Simulation summary

* Na2CdGeSe4 [I-42m]: DD-RSH-CAM calculated Eg 2.65 eV
* Sr2In2O5 [I-42m]: LDA reciprocal of the direction-averaged inverse hole effective mass 1.913 m_0
* WCoGe [P63mc]: HSE06 DOS near EF (about ±0.2 eV) 0.495 states/eV per atom, VRH shear modulus G 92.44 GPa, polycrystalline Young's modulus (Hill) 240.5 GPa, second-order elastic constant C11 401.7 GPa, second-order elastic constant C12 166.6 GPa, second-order elastic constant C13 122.1 GPa
* NbV2RuN4 [P3m1]: GGA-PBEsol (remark: doubtful) electron-phonon resistivity at 300 K 135.3 μΩ cm
* AlTaGe [P4/nmm], lattice fixed to that of MgTaGe: HSE06 DOS near EF (about ±0.2 eV) 0.402 states/eV per atom
* AgTi4 [I4/mmm], shear strain of +1.5% between the [100] and [001] directions: HSE06 calculated Eg 0.00 eV
* V3InC2 [P63/mmc]: r2SCAN+rVV10 atomic volume 11.7 Å^3/atom
* Hf2ZrVN4 [Pmmm]: r²SCAN DOS near EF (about ±0.2 eV) 0.264 states/eV per atom, electron spin polarization in an energy window around EF -8.15 %, max. atomic spin moment ms 1.950 μB
* Co2Ni2GePb [P4mm]: PBEsol+SOC DOS near EF (about ±0.2 eV) 1.129 states/eV per atom, max. atomic spin moment ms 0.969 μB, max. abs. orbital moment on a single atom 0.087 μB
* Cs2HgSe [Fm-3m]: mBEEF formation energy -0.89 eV atom⁻¹
* Ba2Sb2O5 [P21/c]: LMBJ (remark: doubtful) reciprocal of the direction-averaged inverse hole effective mass 1.512 m_0
* VCr7 [I4/mmm]: PET-OMat-S (machine-learned potential) formation energy -0.03 eV atom⁻¹